First-principles data

monoclinic ThY3P8 (Pm)
functional: PET-OMat-S (machine-learned potential)
remark: doubtful: the cell and its end members may not have kept one structure
enthalpy of mixing ΔH_mix from the Pnma end members ThP2 and YP2: 30.53 meV atom⁻¹